Calculated properties

Al6P2As3Sb in P3m1, germanium dopant on an arsenic site (site 3 of 3), sublattice concentration 1/9 | r2SCAN | substitution energy E_sub: 1.87 eV
In4S2Se3Te, sheet | HLE16 (remark: doubtful) | ionization energy: 7.36 eV
Sc4Cu4PO7 in P-3m1, far configuration | PBEsol (remark: doubtful: the moment doesn't fit the electron count, so bands are partly filled on this k-mesh) | total spin magnetic moment of the cell: 1.625 μB | max. atomic spin moment m_s: 0.184 μB
HfZrNi2Ge2 in Pmn21 | PET-OMat-S (machine-learned potential) | volume: 15.5 A^3/atom
Ca2NbN3(110) surface in C2/c, 10.8 Å thin film | LDA | E_vac − E_CBM: 0.75 eV
CaLa, (110) slab, ~10 Å thick ({100} of the parent cubic lattice) | r2SCAN | theoretical band gap E_g: 0.00 eV
Co4CuAgSn8 in C2/m | vdW-DF2 (remark: doubtful: it includes the strain energy of another functional's geometry) | formation energy: 0.22 eV per atom
CsCdAs(100) surface in P4/nmm, 13.8 Å thin film | MS1 (remark: doubtful: it includes the strain energy of another functional's geometry) | surface energy per unit area: 0.30 J/m²
Ba3In2O4S2(101) surface in I4/mmm, 8.4 Å thin film | optPBE-vdW | ionization energy: 4.86 eV
VNbCSn in P-6m2 | r2SCAN+D3(BJ)-ATM | formation energy: -0.46 eV per atom
Ce4Cu4O4TeS3 in I4mm | HSE06 | total magnetic moment per atom: 0.25 μB per atom
K2MnI2Cl4 in I4/mmm | PET-OMat-S (machine-learned potential) | formation energy: -1.37 eV per atom
Mo3SnS6Se2 in P3m1, germanium dopant on a tin site, sublattice concentration 1/4 | rVV10 | substitution energy E_sub: -0.32 eV
Ni4Si in I4/m | r2SCAN | length of lattice vector a: 5.424 Å | c lattice constant: 3.543 Å | theoretical density: 8.375 g/cm³ | avg. NN distance r_NN: 2.410 Å | shortest interatomic contact: 2.410 Å
BaSr2Zn in P4mm, (110) surface, 5.7 Å film | PBEsol | work function Φ: 2.61 eV
InGa4P5 in R3m, (11-20) surface, 3.9 Å film | LDA | E_vac − E_CBM: 3.80 eV